[transition-state theory on HSE06-D3(BJ)//r²SCAN+rVV10] aminated monoclinic HfO2(001), with 3.8 bridging NH2 and 3.8 bridging OH per nm², reaction [C6H6N]* + MoO2Cl2 → Cl* + [C6H6N]MoO2Cl at a full inhibitor layer of aniline (bound by aniline + NH2* → C6H6N* + NH3; 3.8 per nm²), 1.06 nm² cell, gas at 10 Pa (remark: not checked against measurements; the slab has a lower form; with estimated vibrations): kB T² d ln k_des/dT for the gaseous product at 400 °C = 1.09 eV, log10 of the desorption rate constant of the gaseous product in s⁻¹ at 400 °C = 10.7
[transition-state theory on rev-vdW-DF2//r²SCAN+rVV10] amorphous SiO2 with 4.1 OH per nm², reaction O-H* + Ru(EtCp)(NC4H4) → O-Ru(EtCp)* + pyrrole (Ru(EtCp)(NC4H4) = (ethylcyclopentadienyl)(pyrrolyl)ruthenium) at a full inhibitor layer of (dimethylamino)trimethylsilane (bound by SiMe3(NMe2) + H* → SiC3H9* + C2H7N; 2.8 per nm²), less one molecule per cell,, 1.45 nm² cell, gas at 10 Pa (remark: not checked against measurements; one patch of a glass that a learned potential made; the slab has a lower form; with estimated vibrations): kB T² d ln k_des/dT for the gaseous product at 250 °C = 1.03 eV, log10 of the desorption rate constant of the gaseous product in s⁻¹ at 250 °C = 7.8
[transition-state theory on optB88-vdW//r²SCAN+rVV10] amorphous Si3N4 with 4.3 NH2 and 4.3 NH per nm², reaction N-H* + Ru(EtCp)2 → N-Ru(EtCp)* + EtCpH (Ru(EtCp)2 = bis(ethylcyclopentadienyl)ruthenium) at a full inhibitor layer of (3-aminopropyl)triethoxysilane (bound by APTES → SiC9H22NO3* + H*; 1.7 per nm²), less one molecule per cell,, 1.16 nm² cell, gas at 10 Pa (remark: not checked against measurements; its edge-sharing tetrahedra may be unusually reactive; one patch of a glass that a learned potential made; the separated products may be too high; the slab has a lower form; with estimated vibrations): kB T² d ln k_des/dT for the gaseous product at 250 °C = 1.05 eV, log10 of the desorption rate constant of the gaseous product in s⁻¹ at 250 °C = 8.3